Computed values

4H-SiC [P63mc], Sc on Si's site next to interstitial C, on the quasi-cubic site of Si, net spin 0 μB at charge -1 and 1 μB at charge -2 by r2SCAN meta-GGA (remark: such values missed their lab check) → relaxation energy in charge state -1, from the equilibrium geometry of charge state -2 0.43 eV, HR factor, q = -1, starting at the q = -2 geometry 7.5, effective phonon energy ħΩ in charge state -1, along the -1/-2 configuration coordinate 51 meV, relaxation energy in charge state -2, from the equilibrium geometry of charge state -1 0.40 eV, HR factor, q = -2, starting at the q = -1 geometry 7.3, effective phonon energy ħΩ in charge state -2, along the -1/-2 configuration coordinate 47 meV
AlSb, Rh dopant on an Al site (RhAl) by HSE06 hybrid DFT (remark: unreliable, as a larger cell changes the relaxation energy greatly) → lattice relaxation energy for electron capture by the 0 charge state 0.17 eV, avg. phonon energy (e⁻ capture at q = 0) 24 meV
monoclinic HfO2 [P2_1/c], Sr–Li complex (Sr_Hf–Li_i), net spin moment: 1 μB for charge 0, 0 μB for charge -1, metastable defect configuration for charge -1 by r2SCAN meta-GGA (remark: one charge is never the lowest (negative U); from an extrapolated curve; such values missed their lab check) → relaxation energy in charge state 0, from the equilibrium geometry of charge state -1 1.01 eV, HR factor, q = 0, starting at the q = -1 geometry 42
AlN, antisite Al on the N sublattice (AlN), total magnetic moment 2 μB for q = +2 and 3 μB for q = +1 by HISS (remark: such values missed their lab check) → relaxation energy in charge state +2, from the equilibrium geometry of charge state +1 1.16 eV, HR factor, q = +2, starting at the q = +1 geometry 30, effective phonon energy ħΩ in charge state +2, along the +2/+1 configuration coordinate 34 meV, relaxation energy in charge state +1, from the equilibrium geometry of charge state +2 1.53 eV, HR factor, q = +1, starting at the q = +2 geometry 44, effective phonon energy ħΩ in charge state +1, along the +2/+1 configuration coordinate 31 meV
rutile SnO2 [P42/mnm], Mo on Sn's site, net spin 0 μB at charge +2 and 1 μB at charge +1 by DD-r2SCAN (remark: such values missed their lab check) → relaxation energy in charge state +2, from the equilibrium geometry of charge state +1 0.92 eV, HR factor, q = +2, starting at the q = +1 geometry 20, effective phonon energy ħΩ in charge state +2, along the +2/+1 configuration coordinate 39 meV, relaxation energy in charge state +1, from the equilibrium geometry of charge state +2 0.95 eV, HR factor, q = +1, starting at the q = +2 geometry 21, effective phonon energy ħΩ in charge state +1, along the +2/+1 configuration coordinate 39 meV
α-Al$_2$O$_3$, Bi dopant on an Al site, spin state with total moment 0 μB for defect charge +2 and 1 μB for defect charge +1 by HISS (remark: such values missed their lab check) → relaxation energy in charge state +2, from the equilibrium geometry of charge state +1 1.55 eV, HR factor, q = +2, starting at the q = +1 geometry 33, effective phonon energy ħΩ in charge state +2, along the +2/+1 configuration coordinate 39 meV, relaxation energy in charge state +1, from the equilibrium geometry of charge state +2 1.72 eV, HR factor, q = +1, starting at the q = +2 geometry 38, effective phonon energy ħΩ in charge state +1, along the +2/+1 configuration coordinate 39 meV
rutile (TiO2), Tc dopant on a Ti site (TcTi), total magnetic moment 2 μB for q = -1 and 3 μB for q = -2 by DD-r2SCAN (remark: depends on the cell's size; from an extrapolated curve; such values missed their lab check) → relaxation energy in charge state -2, from the equilibrium geometry of charge state -1 0.72 eV, HR factor, q = -2, starting at the q = -1 geometry 17
GaAs, N–vacancy complex (NAs–VAs), total magnetic moment 0 μB for q = +1 and 1 μB for q = 0 by r2SCAN meta-GGA (remark: one charge is never the lowest (negative U); such values missed their lab check) → relaxation energy in charge state +1, from the equilibrium geometry of charge state 0 0.45 eV, HR factor, q = +1, starting at the q = 0 geometry 32, effective phonon energy ħΩ in charge state +1, along the +1/0 configuration coordinate 14 meV, relaxation energy in charge state 0, from the equilibrium geometry of charge state +1 0.47 eV, HR factor, q = 0, starting at the q = +1 geometry 34, effective phonon energy ħΩ in charge state 0, along the +1/0 configuration coordinate 14 meV
ZrHfO4 [Pc], W–H complex (W_Hf–H_i), net spin moment: 1 μB for charge -2, 0 μB for charge -3, metastable defect configuration for charge -2 by HSE06 hybrid DFT (remark: such values missed their lab check) → relaxation energy in charge state -2, from the equilibrium geometry of charge state -3 0.94 eV, HR factor, q = -2, starting at the q = -3 geometry 28, effective phonon energy ħΩ in charge state -2, along the -2/-3 configuration coordinate 27 meV, relaxation energy in charge state -3, from the equilibrium geometry of charge state -2 0.92 eV, HR factor, q = -3, starting at the q = -2 geometry 26, effective phonon energy ħΩ in charge state -3, along the -2/-3 configuration coordinate 28 meV
monoclinic ZrO2 [P2_1/c], Cd dopant on a Zr site (CdZr), total magnetic moment 1 μB for q = +1 and 0 μB for q = 0 by HISS (remark: the same atoms are lower as another defect; such values missed their lab check) → relaxation energy in charge state +1, from the equilibrium geometry of charge state 0 1.38 eV, HR factor, q = +1, starting at the q = 0 geometry 35, effective phonon energy ħΩ in charge state +1, along the +1/0 configuration coordinate 35 meV, relaxation energy in charge state 0, from the equilibrium geometry of charge state +1 1.45 eV, HR factor, q = 0, starting at the q = +1 geometry 34, effective phonon energy ħΩ in charge state 0, along the +1/0 configuration coordinate 38 meV
α-quartz SiO2, Al–H complex (Al_Si–H_i), total magnetic moment 1 μB for q = +1 and 0 μB for q = 0 by DD-r2SCAN (remark: such values missed their lab check) → relaxation energy in charge state +1, from the equilibrium geometry of charge state 0 1.48 eV, HR factor, q = +1, starting at the q = 0 geometry 26, effective phonon energy ħΩ in charge state +1, along the +1/0 configuration coordinate 48 meV, relaxation energy in charge state 0, from the equilibrium geometry of charge state +1 1.81 eV, HR factor, q = 0, starting at the q = +1 geometry 27, effective phonon energy ħΩ in charge state 0, along the +1/0 configuration coordinate 61 meV
β-Si3N4 [P6_3/m], Ti–H complex (Ti_Si–H_i), net spin moment: 1 μB for charge 0, 0 μB for charge -1, metastable defect configuration for charge 0 by DD-r2SCAN (remark: a lower electronic state was found; such values missed their lab check) → relaxation energy in charge state 0, from the equilibrium geometry of charge state -1 2.04 eV, relaxation energy in charge state -1, from the equilibrium geometry of charge state 0 4.14 eV